Calculated properties

crystal & case & method & net atomic charge of Mn from Bader analysis, defect charge state 0 [e] \\
\hline
rutile GeO$_2$ & Mn atom occupying a Ge lattice site (Mn$_{\mathrm{Ge}}$) & DFT-r2SCAN & 2.06 \\